tetragonal Ir2 Pd1 Zr1 (space group P4/mmm), V_Pd^×, 32-atom cell by DFT (r2SCAN) -> density of states within about 0.4 eV of the Fermi level 0.715 states/eV per atom
tetragonal Ca4 N1 Pd2 (100) surface (space group I4/mmm), 9.3 Å film by PET-OMat-S (machine-learned potential) -> surface energy 0.5 J/m²